Simulation summary

DFT-PBEsol predicts that the neutral Se vacancy (VSe) (site 3 of 3) in trigonal Zn5MgS3Se3 (P3m1) (36-atom cell) has an average outward relaxation of the first-neighbor shell around the defect of -0.321 Å and a largest displacement of a host atom of 0.649 Å.
DFT-PBEsol gives a neutral Sn vacancy (next to 4 Au and 2 Cu) in Au5CuSn6 (C2/m) (36-atom cell) an average outward relaxation of the first-neighbor shell around the defect of 0.030 Å and a largest displacement of a host atom of 0.130 Å.
PBE+D3(BJ) predicts that a neutral Te-on-As antisite (next to 6 Te) in As2Te3 (C2/m) (30-atom cell) has an average outward relaxation of the first-neighbor shell around the defect of 0.146 Å and a largest displacement of a host atom of 0.192 Å.
DFT-PBEsol predicts that a neutral Sc vacancy (site 2 of 2) in YSc2AlN4 (P2/m) (32-atom cell) (remark: doubtful: the cell's symmetry or starting geometry may have kept it from a lower structure) has an average outward relaxation of the first-neighbor shell around the defect of 0.227 Å and a largest displacement of a host atom of 0.337 Å.
DFT-PBEsol predicts that a neutral Ti vacancy in rutile TiO2 (P42/mnm) (under -1% of biaxial strain in the (001) plane, 48-atom cell) has an average outward relaxation of the first-neighbor shell around the defect of 0.169 Å and a largest displacement of a host atom of 0.400 Å.
DFT-r2SCAN gives the neutral C vacancy (VC) in CaC2-type strontium acetylide (48-atom cell) an average outward relaxation of the first-neighbor shell around the defect of -0.383 Å and a largest displacement of a host atom of 0.383 Å.
DFT-PBEsol gives the neutral Ta vacancy (VTa) in ferroelectric lithium metatantalate (R3c) (40-atom cell) an average outward relaxation of the first-neighbor shell around the defect of 0.260 Å and a largest displacement of a host atom of 0.713 Å.
DFT-r2SCAN predicts that a neutral Ag-on-Ga antisite (AgGa) in chalcopyrite AGS (32-atom cell) has an average outward relaxation of the first-neighbor shell around the defect of 0.161 Å and a largest displacement of a host atom of 0.162 Å.
DFT-PBE gives a neutral P-on-As antisite (PAs) in trigonal Ga3InP3As (P3m1) (32-atom cell) an average outward relaxation of the first-neighbor shell around the defect of -0.059 Å and a largest displacement of a host atom of 0.070 Å.
DFT-PBE gives the neutral Ti vacancy (VTi) in orthorhombic NbTiSi4 (F222) (36-atom cell) an average outward relaxation of the first-neighbor shell around the defect of -0.026 Å and a largest displacement of a host atom of 0.139 Å.
DFT-PBE predicts that the neutral N vacancy (VN) (next to 1 Al, 1 Ga and 2 In) in monoclinic Al2Ga3InN6 (Cm) (36-atom cell) has an average outward relaxation of the first-neighbor shell around the defect of -0.071 Å and a largest displacement of a host atom of 0.247 Å.
DFT-PBE predicts that the neutral Si vacancy (Vac_Si) (next to 1 Mo, 5 Si, 3 V and 1 W) in orthorhombic MoWVSi6 (Fmm2) (27-atom cell) has an average outward relaxation of the first-neighbor shell around the defect of 0.000 Å and a largest displacement of a host atom of 0.090 Å.
DFT-PBEsol gives the neutral In vacancy (VIn) (next to 6 In and 6 Zr) in hexagonal InTiZrC (P-6m2) (32-atom cell) an average outward relaxation of the first-neighbor shell around the defect of -0.005 Å and a largest displacement of a host atom of 0.021 Å.
DFT-PBEsol gives the neutral Ir vacancy (VIr) in cubic iridium monosilicide (IrSi) (P2_13) (32-atom cell) an average outward relaxation of the first-neighbor shell around the defect of -0.047 Å and a largest displacement of a host atom of 0.179 Å.
DFT-PBE predicts that the neutral O vacancy (VO) (site 1 of 3) in monoclinic GeSi2O6 (C2) (36-atom cell) has an average outward relaxation of the first-neighbor shell around the defect of -0.286 Å and a largest displacement of a host atom of 0.426 Å.
DFT-PBEsol predicts that the neutral Al vacancy (VAl) (next to 1 Ag, 6 Al, 1 Co and 3 Cu) in trigonal Al6Cu2AgCo (P3m1) (30-atom cell) has an average outward relaxation of the first-neighbor shell around the defect of -0.095 Å and a largest displacement of a host atom of 0.319 Å.
DFT-PBEsol gives a neutral Ti-on-Nb antisite (TiNb) in rhombohedral NbTi4N5 (R-3m) (40-atom cell) an average outward relaxation of the first-neighbor shell around the defect of -0.052 Å and a largest displacement of a host atom of 0.054 Å.
DFT-PBEsol gives a neutral Ge-on-Si antisite in Si3Ge3N8 (R3) (28-atom cell) an average outward relaxation of the first-neighbor shell around the defect of 0.090 Å and a largest displacement of a host atom of 0.097 Å.
DFT-PBE predicts that a neutral Ti-on-Nb antisite (TiNb) in orthorhombic NbTi (Cmmm) (32-atom cell) has an average outward relaxation of the first-neighbor shell around the defect of 0.025 Å and a largest displacement of a host atom of 0.070 Å.
DFT-PBE gives a neutral Pb-on-Nb antisite (PbNb) in cubic SnPbNb6 (Pm-3) (32-atom cell) an average outward relaxation of the first-neighbor shell around the defect of 0.073 Å and a largest displacement of a host atom of 0.160 Å.
DFT-r2SCAN gives the neutral vanadium vacancy (Vac_V) in orthorhombic NbTa2VC4 (Pmm2) (32-atom cell) an average outward relaxation of the first-neighbor shell around the defect of 0.052 Å and a largest displacement of a host atom of 0.158 Å.
DFT-r2SCAN predicts that a neutral In-on-P antisite (InP) (site 3 of 3) in monoclinic In3P2Sb (P2) (24-atom cell) has an average outward relaxation of the first-neighbor shell around the defect of 0.175 Å and a largest displacement of a host atom of 0.281 Å.
DFT-PBEsol gives a neutral Se vacancy in Mg2Zn2S3Se (P3m1) (32-atom cell) an average outward relaxation of the first-neighbor shell around the defect of -0.225 Å and a largest displacement of a host atom of 0.627 Å.
DFT-PBEsol gives the neutral Si vacancy (VSi) in orthorhombic Ge7Si (Pmm2) (under +3% of biaxial strain in the (100) plane ({110} on the underlying cubic axes), 32-atom cell) an average outward relaxation of the first-neighbor shell around the defect of -0.146 Å and a largest displacement of a host atom of 0.157 Å.
DFT-r2SCAN gives the neutral Pb vacancy (VPb) in orthorhombic HPbOBr (Pnma) (32-atom cell) an average outward relaxation of the first-neighbor shell around the defect of 0.247 Å and a largest displacement of a host atom of 0.981 Å.
DFT-r2SCAN gives a neutral In vacancy in MgInAlO4 (Imma) (28-atom cell) an average outward relaxation of the first-neighbor shell around the defect of 0.072 Å and a largest displacement of a host atom of 0.109 Å.
r²SCAN+rVV10 gives the neutral Se vacancy (VSe) (site 2 of 4) in monoclinic MoTaSe4 (Cm) (36-atom cell) an average outward relaxation of the first-neighbor shell around the defect of 0.201 Å and a largest displacement of a host atom of 0.462 Å.
DFT-PBE gives a neutral Cd-on-Zn antisite (CdZn) (site 2 of 4) in monoclinic Zn4CdMgO6 (Cm) (36-atom cell) an average outward relaxation of the first-neighbor shell around the defect of 0.177 Å and a largest displacement of a host atom of 0.185 Å.
PBE+D3(BJ) predicts that the neutral Mo vacancy (VMo) (next to 6 Se) in trigonal Mo2W2Se7Te (P3m1) (36-atom cell) has an average outward relaxation of the first-neighbor shell around the defect of -0.021 Å and a largest displacement of a host atom of 0.058 Å.
DFT-PBE predicts that the neutral Te vacancy (VTe) in rhombohedral germanium(II) telluride (32-atom cell) has an average outward relaxation of the first-neighbor shell around the defect of -0.248 Å and a largest displacement of a host atom of 0.265 Å.
DFT (LDA) gives a neutral Al vacancy (site 4 of 5) in GaAl5P3Sb3 (P1) (24-atom cell) an average outward relaxation of the first-neighbor shell around the defect of -0.318 Å and a largest displacement of a host atom of 0.561 Å.
DFT-r2SCAN gives a neutral Zr vacancy in ZrGeTe4 (Cmc21) (36-atom cell) an average outward relaxation of the first-neighbor shell around the defect of -0.009 Å and a largest displacement of a host atom of 0.340 Å.